Simulation summary

1. monoclinic RuIr (C2/m, #12): GGA-PBEsol shortest interatomic distance d_min 2.668 Å
2. In4AlSb5 (Cm): r²SCAN shortest interatomic distance d_min 2.678 Å
3. monoclinic ordered HgSe0.4Te0.6 (C2, #5): GGA-PBE shortest interatomic distance d_min 2.720 Å
4. monoclinic ordered GaP0.5As0.5 (C2/m, #12): GGA-PBEsol shortest interatomic distance d_min 2.335 Å
5. rhombohedral LaCuNCl (R3m, #160): GGA-PBE (remark: doubtful) shortest interatomic distance d_min 1.829 Å
6. FeAs4 (C2/c): GGA-PBEsol shortest interatomic distance d_min 2.297 Å
7. monoclinic Co3Pd2 (C2/m, #12): GGA-PBEsol shortest interatomic distance d_min 2.465 Å
8. monoclinic TiPdSi2 (P21/m, #11): GGA-PBE shortest interatomic distance d_min 2.337 Å
9. monoclinic RuPtGeSi (P21, #4): r²SCAN shortest interatomic distance d_min 2.521 Å
10. monoclinic ScTaGa2Si2 (C2, #5): GGA-PBE shortest interatomic distance d_min 2.666 Å
11. monoclinic Ru2CSi (P21, #4): GGA-PBEsol shortest interatomic distance d_min 2.019 Å
12. monoclinic FeNi2 (P2/m, #10): GGA-PBEsol shortest interatomic distance d_min 2.442 Å
13. Ni3Bi4 (C2/m): GGA-PBE shortest interatomic distance d_min 2.712 Å
14. monoclinic ordered Mg0.5Zn0.5O (Cm, #8): GGA-PBEsol shortest interatomic distance d_min 1.963 Å
15. monoclinic TiIrSi2 (P21/m, #11): GGA-PBEsol shortest interatomic distance d_min 2.423 Å
16. monoclinic lithium zinc germanate (Li2ZnGeO4) (C2/m, #12): GGA-PBEsol shortest interatomic distance d_min 1.888 Å